Simulation summary

Within the RPA on formation and cohesion (on r²SCAN's orbitals), BeSO₄ (space group I4̄, No. 82) is found to have a formation energy E_f at the RPA level of -1.96 eV/atom and a RPA cohesive energy of 4.59 eV/atom. In the lab, it shows a formation enthalpy of -2.0818 eV/atom (α, 298 K).

Sc7N (space group P63/mmc) was studied in DFT-r2SCAN (remark: the magnetic order is undecided), where its maximum magnetic moment on an individual atom equals 0.45 Bohr magnetons, its μ_0M_s equals 0.00 T, its absolute DOS spin polarization at EF equals 0.00 % and its min(E_non-FM) − EFM equals 0.0 meV per magnetic atom.

Zn₂GeO₃ (space group P4/nmm, No. 129) was studied in DFT-r2SCAN, where its heat of formation equals -1.3 eV/atom.

Co₃Pd₄ (space group I4/mmm, No. 139) was studied in DFT-r2SCAN, where its rigidity modulus equals 54 GPa and its E-modulus equals 149 GPa.

Within r²SCAN+rVV10, Mn3RuGaSb5 (space group P21/c) is found to have a volume of 21 Å^3/atom.

Within r²SCAN+rVV10, BiInSe2 (space group C2/m) is found to have a bulk modulus of 40 GPa.

Within DFT-HSE06, Fe5ZrO8 (space group R3m) is found to have a maximum magnetic moment on an individual atom of 3.94 Bohr magnetons, a μ_0M_s of 0.89 T and a min(E_non-FM) − EFM of -99 meV per magnetic atom.

Within DFT-r2SCAN, Y₄CoSi₂ (space group C2, No. 5) is found to have a volume of 24 Å^3/atom.